DFT results

## B2 NiMn (Pm-3m), +4.5% uniaxial strain along [111], other dimensions held
HISS results
near-Fermi-level density of states (DOS, window half-width ≈ 0.2 eV): 0.125 states/eV per atom
degree of spin polarisation around EF: 100 %
maximum atom-resolved spin moment: 4.177 Bohr magnetons
E_strained − E_unstrained: 20.11 meV atom⁻¹
uniaxial stress σ (positive in tension): 11.23 GPa

## Sc2ZrGaC (P4/mmm)
SCAN results
near-Fermi-level density of states (DOS, window half-width ≈ 0.2 eV): 0.377 states/eV per atom

## CoPdCu2N (P4/mmm)
WC results
near-Fermi-level density of states (DOS, window half-width ≈ 0.2 eV): 0.713 states/eV per atom
degree of spin polarisation around EF: -68.94 %
maximum atom-resolved spin moment: 1.367 Bohr magnetons

## HfMoS3Te (P3m1)
MS2 results
remark: doubtful: the cells may be in different spin or electronic states, so their differences needn't come from the stated change
near-Fermi-level density of states (DOS, window half-width ≈ 0.2 eV): 0.584 states/eV per atom

## LaScNi2Ga2 (P-3m1)
DFT-PBEsol results
near-Fermi-level density of states (DOS, window half-width ≈ 0.2 eV): 0.797 states/eV per atom
G_VRH: 18.53 GPa
Young's modulus E in the Hill approximation: 52.19 GPa
second-order elastic constant C11: 169.6 GPa
second-order elastic constant C12: 98.63 GPa
second-order elastic constant C13: 57.75 GPa

## L12 ZrPt3, +0.75% biaxial strain in the (001) plane
DFT (LDA) results
near-Fermi-level density of states (DOS, window half-width ≈ 0.2 eV): 0.149 states/eV per atom
E_strained − E_unstrained: 1.901 meV atom⁻¹
⟨σ∥⟩ (tension positive): 2.779 GPa

## Sc3AlO (Pmmm)
DFT-r2SCAN results
near-Fermi-level density of states (DOS, window half-width ≈ 0.2 eV): 0.533 states/eV per atom
unscreened plasma energy averaged over polarisation directions: 3.435 eV
orientation-averaged ρλ product: 16.48 10⁻¹⁶ Ω m²

## ZrV3C4 (Pm-3m), on the lattice of ZrTa3C4
optB88-vdW results
near-Fermi-level density of states (DOS, window half-width ≈ 0.2 eV): 0.722 states/eV per atom